Calculated properties

Calculations on an O atom (bonded to 3 In and 1 Zn; 2.84 Å from the defect) at interstitial H (charge -1; as a hydroxyl; nearest metals In at 2.5 Å, Zn at 2.5 Å, In at 2.6 Å, In at 2.7 Å and In at 3.0 Å) in indium zinc oxide (amorphous, 2 In per 1 Zn) with r2SCAN meta-GGA (remark: such values missed their lab check; a learned potential made the glass; it may ionize in a larger cell; metals trap two of the electrons, and in HSE06 such forms are almost never as stable as charge +1) yield a ¹⁷O quadrupole coupling C_Q (eQV_zz/h) of 3.92 MHz and an electric field gradient asymmetry parameter of 0.52.
With LAK on r2SCAN geometries, we obtain for an O atom (bonded to 4 In; 3.01 Å from the defect) (the lower in coupling of 2 such) at an O vacancy holding one H (charge +1; as H on metal; the missing O was bonded to 4 In; nearest metals In at 2.3 Å, In at 2.4 Å, In at 2.5 Å, In at 2.5 Å and In at 3.0 Å) in a-In2O3 (remark: such values missed their lab check; a learned potential made the glass; the sign means little, as η is near 1) a ¹⁷O quadrupole coupling C_Q (eQV_zz/h) of 0.49 MHz.
With r2SCAN with semicore states, we obtain for an O atom (bonded to 4 Zn at 1.94 to 2.02 Å) in gallium zinc oxide (amorphous, 1 Ga per 2 Zn) (quenched sample no. 4, free of defects) (remark: such values missed their lab check; a learned potential made the glass) a ¹⁷O quadrupole coupling C_Q (eQV_zz/h) of -2.50 MHz.
With r2SCAN meta-GGA, we obtain for an O atom (bonded to 4 In; 3.75 Å from the defect) at an O vacancy (charge +2; the missing O was bonded to 3 In; nearest metals In at 2.2 Å, In at 2.3 Å, In at 2.4 Å, Ga at 3.6 Å and Ga at 3.8 Å) in indium gallium oxide (amorphous, 3 In per 1 Ga) (remark: such values missed their lab check; a learned potential made the glass; includes a lasting rearrangement of the glass) a ¹⁷O quadrupole coupling C_Q (eQV_zz/h) of 2.62 MHz and an electric field gradient asymmetry parameter of 0.83.
Calculations on an O atom (bonded to 2 In, 1 Ga and 1 Zn; 2.86 Å from the defect) at an O vacancy (charge +2; the missing O was bonded to 2 In and 2 Zn; nearest metals Zn at 2.3 Å, In at 2.3 Å, In at 2.4 Å, Zn at 2.9 Å and Zn at 3.2 Å) in amorphous mixed oxide of indium, gallium and zinc in the atomic proportions 1:1:2 with r2SCAN meta-GGA (remark: such values missed their lab check; a learned potential made the glass; includes a lasting rearrangement of the glass) yield a ¹⁷O quadrupole coupling C_Q (eQV_zz/h) of 2.63 MHz and an electric field gradient asymmetry parameter of 0.76.
Calculations on an O atom (bonded to 4 Zn; 2.78 Å from the defect) at an O vacancy with one H 2.3 Å away (charge -1; as H on metal; the missing O was bonded to 1 In and 4 Zn; the metals nearest to the vacant site are Zn at 1.5 Å, Zn at 1.7 Å, Zn at 2.0 Å, Zn at 2.4 Å and In at 2.4 Å) in indium zinc oxide (amorphous, 1 In per 5 Zn) with HSE06 on r2SCAN geometries (remark: such values missed their lab check; a learned potential made the glass; it may ionize in a larger cell; metals trap two of the electrons, and in HSE06 such forms are almost never as stable as charge +1) yield a ¹⁷O quadrupole coupling C_Q (eQV_zz/h) of 3.90 MHz.
With r2SCAN meta-GGA, we obtain for an O atom (bonded to 2 In and 2 Zn; 2.92 Å from the defect) at an O vacancy holding one H (charge -1; as H on metal; the missing O was bonded to 3 Zn; nearest metals Zn at 1.7 Å, Zn at 1.7 Å, Zn at 2.8 Å, Zn at 3.1 Å and In at 3.1 Å) in amorphous In-Zn oxide (In:Zn = 1:2) (remark: such values missed their lab check; a learned potential made the glass; it may ionize in a larger cell; metals trap two of the electrons, and in HSE06 such forms are almost never as stable as charge +1; includes a lasting rearrangement of the glass) a ¹⁷O quadrupole coupling C_Q (eQV_zz/h) of -1.98 MHz and an electric field gradient asymmetry parameter of 0.84.
Calculations on an O atom (bonded to 3 Ga; 2.87 Å from the defect) at an O vacancy (charge +2; the missing O was bonded to 3 Ga; nearest metals Ga at 2.4 Å, Ga at 2.7 Å, Ga at 2.9 Å, Ga at 3.3 Å and Ga at 3.5 Å) in amorphous In-Ga-Zn oxide (In:Ga:Zn = 1:4:1) with LAK on r2SCAN geometries (remark: such values missed their lab check; a learned potential made the glass) yield a ¹⁷O quadrupole coupling C_Q (eQV_zz/h) of 4.33 MHz.
With LAK on r2SCAN geometries, we obtain for an O atom (neighbours Ga at 1.86 Å (which has 4 O), Ga at 1.95 Å (5 O), In at 2.16 Å (4 O); 3.64 Å from the defect) at interstitial H (charge -1; as H on metal; nearest metals In at 1.7 Å, Zn at 2.7 Å, Zn at 2.9 Å, Ga at 3.3 Å and Ga at 3.8 Å) in amorphous mixed oxide of indium, gallium and zinc in the atomic proportions 2:3:1 (remark: such values missed their lab check; a learned potential made the glass; usually not the lowest form at this charge; includes a lasting rearrangement of the glass) a ¹⁷O quadrupole coupling C_Q (eQV_zz/h) of 5.95 MHz and an electric field gradient asymmetry parameter of 0.43.
With LAK on r2SCAN geometries, we obtain for an O atom (bonded to 3 Ga at 1.84 to 1.89 Å) (the 3rd highest in coupling of 3 such) in amorphous In-Ga oxide (In:Ga = 1:5) (defect-free, quenched sample 6) (remark: such values missed their lab check; a learned potential made the glass) a ¹⁷O quadrupole coupling C_Q (eQV_zz/h) of 4.94 MHz.
Calculations on an O atom (bonded to 1 In and 2 Zn; 2.94 Å from the defect) at an O vacancy holding one H (charge -1; as H on metal; the missing O was bonded to 1 Ga and 2 Zn; nearest metals Ga at 1.6 Å, Zn at 1.7 Å, Zn at 2.3 Å, Zn at 3.1 Å and Zn at 3.2 Å) in amorphous mixed oxide of indium, gallium and zinc in the atomic proportions 1:1:4 with LAK on r2SCAN geometries (remark: such values missed their lab check; a learned potential made the glass; metals trap two of the electrons, and in HSE06 such forms are almost never as stable as charge +1) yield a ¹⁷O quadrupole coupling C_Q (eQV_zz/h) of 4.21 MHz.
Calculations on an O atom (bonded to 2 In and 2 Ga at 1.87 to 2.36 Å) in indium gallium oxide (amorphous, 1 In per 2 Ga) (quenched sample no. 6, free of defects) with r2SCAN with semicore states (remark: such values missed their lab check; a learned potential made the glass) yield a ¹⁷O quadrupole coupling C_Q (eQV_zz/h) of -2.56 MHz.
With r2SCAN meta-GGA, we obtain for an O atom (neighbours Zn at 1.89 Å (which has 4 O), Zn at 1.94 Å (3 O), In at 2.08 Å (5 O); 2.73 Å from the defect) at an O vacancy with one H 3.0 Å away (charge -1; as H on metal; the missing O was bonded to 1 In and 3 Zn; the metals nearest to the vacant site are Zn at 1.4 Å, Zn at 1.5 Å, In at 2.1 Å, Zn at 2.5 Å and Zn at 3.2 Å) in indium zinc oxide (amorphous, 1 In per 3 Zn) (remark: such values missed their lab check; a learned potential made the glass; it may ionize in a larger cell; metals trap two of the electrons, and in HSE06 such forms are almost never as stable as charge +1) a ¹⁷O quadrupole coupling C_Q (eQV_zz/h) of 4.50 MHz and an electric field gradient asymmetry parameter of 0.51.
Calculations on an O atom (bonded to 3 Ga; 2.68 Å from the defect) at interstitial H (charge -1; as H on metal; nearest metals Zn at 1.6 Å, Ga at 1.8 Å, Ga at 2.7 Å, Ga at 2.8 Å and Ga at 2.8 Å) in amorphous Ga-Zn oxide (Ga:Zn = 5:1) with LAK on r2SCAN geometries (remark: such values missed their lab check; a learned potential made the glass; usually not the lowest form at this charge) yield a ¹⁷O quadrupole coupling C_Q (eQV_zz/h) of 5.46 MHz.
Calculations on an O atom (bonded to 3 Ga; 3.43 Å from the defect) at an O vacancy with one H 2.6 Å away (charge -1; as H on metal; the missing O was bonded to 4 Ga; the metals nearest to the vacant site are Ga at 1.5 Å, Ga at 1.8 Å, Ga at 2.3 Å, Ga at 2.3 Å and Ga at 3.3 Å) in a-Ga2O3 with HSE06 on r2SCAN geometries (remark: such values missed their lab check; a learned potential made the glass; metals trap two of the electrons) yield a ¹⁷O quadrupole coupling C_Q (eQV_zz/h) of 5.88 MHz.
Calculations on an O atom (bonded to 4 Zn; 3.26 Å from the defect) at interstitial H (charge -1; as H on metal; nearest metals Zn at 1.7 Å, Zn at 1.7 Å, Ga at 2.9 Å, Zn at 3.2 Å and Zn at 3.2 Å) in amorphous Ga-Zn oxide (Ga:Zn = 1:5) with r2SCAN meta-GGA (remark: such values missed their lab check; a learned potential made the glass; usually not the lowest form at this charge) yield a ¹⁷O quadrupole coupling C_Q (eQV_zz/h) of -1.87 MHz and an electric field gradient asymmetry parameter of 0.29.
With LAK on r2SCAN geometries, we obtain for an O atom (bonded to 4 In; 2.93 Å from the defect) at an O vacancy (charge +2; the missing O was bonded to 2 In and 1 Ga; nearest metals Ga at 2.0 Å, In at 2.2 Å, In at 2.6 Å, In at 3.0 Å and Ga at 3.4 Å) in indium gallium oxide (amorphous, 2 In per 1 Ga) (remark: such values missed their lab check; a learned potential made the glass; the sign means little, as η is near 1) a ¹⁷O quadrupole coupling C_Q (eQV_zz/h) of -2.20 MHz.
Calculations on an O atom (bonded to 1 In and 2 Zn at 1.93 to 2.00 Å) in amorphous mixed oxide of indium, gallium and zinc in the atomic proportions 1:3:6 (quenched sample no. 8, free of defects) with LAK on r2SCAN geometries (remark: such values missed their lab check; a learned potential made the glass) yield a ¹⁷O quadrupole coupling C_Q (eQV_zz/h) of 4.71 MHz.
Calculations on an O atom (bonded to 1 In, 1 Ga and 2 Zn; 2.50 Å from the defect) at an O vacancy with one H 2.4 Å away (charge -1; as H on metal; the missing O was bonded to 2 Ga and 1 Zn; the metals nearest to the vacant site are Zn at 1.4 Å, Ga at 1.4 Å, Ga at 2.0 Å, Zn at 3.4 Å and Zn at 3.7 Å) in amorphous InGaZnO4 (cooled at 3 K/ps) with LAK on r2SCAN geometries (remark: such values missed their lab check; a learned potential made the glass; it may ionize in a larger cell; metals trap two of the electrons, and in HSE06 such forms are almost never as stable as charge +1) yield a ¹⁷O quadrupole coupling C_Q (eQV_zz/h) of 1.82 MHz.
With LAK on r2SCAN geometries, we obtain for an O atom (bonded to 1 In and 2 Ga; 2.62 Å from the defect) at an O vacancy holding one H (charge -1; as H on metal; the missing O was bonded to 2 In and 2 Ga; nearest metals Ga at 1.7 Å, Ga at 1.9 Å, In at 2.9 Å, In at 3.4 Å and In at 3.4 Å) in amorphous In-Ga-Zn oxide (In:Ga:Zn = 3:2:1) (remark: such values missed their lab check; a learned potential made the glass; it may ionize in a larger cell; metals trap two of the electrons, and in HSE06 such forms are almost never as stable as charge +1; includes a lasting rearrangement of the glass) a ¹⁷O quadrupole coupling C_Q (eQV_zz/h) of 5.48 MHz.
With r2SCAN meta-GGA, we obtain for an O atom (bonded to 3 Ga; 3.51 Å from the defect) at an O vacancy holding one H (charge -1; as H on metal; the missing O was bonded to 2 Ga and 2 Zn; nearest metals Ga at 1.8 Å, Zn at 2.1 Å, Zn at 2.1 Å, Ga at 2.4 Å and Ga at 3.3 Å) in amorphous Ga-Zn oxide (Ga:Zn = 2:1) (remark: such values missed their lab check; a learned potential made the glass; metals trap two of the electrons; includes a lasting rearrangement of the glass) a ¹⁷O quadrupole coupling C_Q (eQV_zz/h) of 6.33 MHz and an electric field gradient asymmetry parameter of 0.11.
With r2SCAN meta-GGA, we obtain for an O atom (bonded to 3 Ga; 3.81 Å from the defect) at an O vacancy (charge +2; the missing O was bonded to 1 In and 2 Ga; nearest metals In at 2.2 Å, Ga at 2.4 Å, Ga at 2.8 Å, In at 2.9 Å and In at 3.4 Å) in indium gallium oxide (amorphous, 1 In per 1 Ga) (remark: such values missed their lab check; a learned potential made the glass; includes a lasting rearrangement of the glass) a ¹⁷O quadrupole coupling C_Q (eQV_zz/h) of 4.94 MHz and an electric field gradient asymmetry parameter of 0.57.
Calculations on an O atom (bonded to 3 Ga and 1 Zn; to 2 Ga and 1 Zn without the defect; 3.86 Å from the defect) at interstitial H (charge +1; as a hydroxyl; nearest metals Ga at 2.4 Å, Ga at 2.4 Å, Zn at 2.5 Å, Zn at 2.6 Å and Zn at 2.9 Å) in gallium zinc oxide (amorphous, 1 Ga per 1 Zn) with HSE06 on r2SCAN geometries (remark: such values missed their lab check; a learned potential made the glass) yield a ¹⁷O quadrupole coupling C_Q (eQV_zz/h) of 3.42 MHz.
Calculations on an O atom (bonded to 3 In; 3.58 Å from the defect) at an O vacancy (charge +2; the missing O was bonded to 4 In; nearest metals In at 2.2 Å, In at 2.4 Å, In at 2.5 Å, In at 2.7 Å and In at 3.6 Å) in amorphous In-Ga-Zn oxide (In:Ga:Zn = 4:1:1) with HSE06 on r2SCAN geometries (remark: such values missed their lab check; a learned potential made the glass) yield a ¹⁷O quadrupole coupling C_Q (eQV_zz/h) of 4.22 MHz.